Computed values

At the HSE level, Cs6H5F (C2/m) shows a theoretical least direct gap of 3.52 eV and a theoretical band gap with spin-orbit coupling of 3.52 eV.
At the r2SCAN shifted to the HSE06 gap level, Sr2BiRuO6 (C2/m) shows a refractive index at 589 nm (along b) of 2.62, a refractive index at 589 nm (nearly perpendicular to the bc plane) of 2.90 and a refractive index at 589 nm (at 8° from c) of 2.67.
At the r²SCAN level, the La-Co-Zn compound La2Co2Zn (#15) shows an electrons per atom (filled shells, Zn 3d) of 9.9 and a band centre from the Fermi level (filled shells, Zn 3d) of -7.12 eV.
According to r²SCAN, CsZnBP2O8 (#2) has a mean Bader charge (Cs) of 0.93 e, a mean Bader charge (Zn) of 1.40 e, a mean Bader charge (B) of 2.46 e, a mean Bader charge (P) of 3.89 e and a mean Bader charge (O) of -1.57 e.
At the r²SCAN level, YScRh4Ga2 (P4/mmm) shows an interband ε2 (0.5 eV) of 57, an interband ε2 (0.75 eV) of 50, an interband ε2 (1 eV) of 40, an interband ε2 (1.25 eV) of 34, an interband ε2 (1.5 eV) of 28 and an interband ε2 (2 eV) of 15.
At the r2SCAN+U+rVV10 level, Na2Fe2Cl7 (sodium iron chloride) (#4) shows a mean Bader basin volume (Na) of 9.6 Å³, a mean Bader basin volume (Fe) of 11.9 Å³ and a mean Bader basin volume (Cl) of 34.0 Å³.
At the r²SCAN level, the Eu-Cd-Zn compound Eu2CdZn (#123) shows a formation energy of -0.34 eV per atom.
At the r²SCAN level, Au3InGe (gold indium germanide) (#11) shows a permittivity at 633 nm (ε1) of -17 and a permittivity at 633 nm (ε2) of 22.
According to r²SCAN, the Sr-La-Ir compound SrLa2Ir (#160) has a resistivity times mean free path along worst axis of 28.6 ×10⁻¹⁶ Ω m².
At the r2SCAN+rVV10 level, RbCaCdBr5 (rubidium calcium cadmium bromide) (#15) shows an energy above hull of 54 meV/atom, a cohesive energy of 3.20 eV/atom and a density of 3.72 g/cm³.
At the r²SCAN level, recoil-free γ-ray resonance absorption by tin-119 in Mn-Pt-Sn compound Mn2Pt5Sn (#55) shows an isomer shift against CaSnO3 or SnO2 (Sn) of 1.24 mm/s, a quadrupole splitting (Sn) of -0.55 mm/s and a field gradient Vzz (Sn) of 6.45 ×10²¹ V/m².
At the HSE level, FeCr2O4 (ferrous chromite) (#141) shows a sizes of the largest moments within atomic spheres (Fe) of 3.33 μB and a sizes of the largest moments within atomic spheres (Cr) of 2.47 μB.
According to r2SCAN+U+rVV10, NiRh2F12 (P-1) has an elastic constant (C44) of 19.4 GPa, an elastic constant (C55) of 19.3 GPa, an elastic constant (C66) of 20.7 GPa, an elastic constant (C14) of -4.7 GPa, an elastic constant (C15) of -3.3 GPa and an elastic constant (C16) of -0.5 GPa.
At the r2SCAN shifted to the HSE06 gap level, KBa2Nb3O10 (P4/mmm) shows a refractive index at 589 nm (across c) of 2.11 and a refractive index at 589 nm (along c) of 2.12.
According to r²SCAN, Rb2Ti4H3F21 (P-1) has an energy above hull of 0.0 meV/atom, a cohesive energy of 4.76 eV/atom and a density of 2.84 g/cm³.
At the r2SCAN+rVV10 level, Ba3NBr3 (#12) shows a volume of 35.0 Å³ per atom.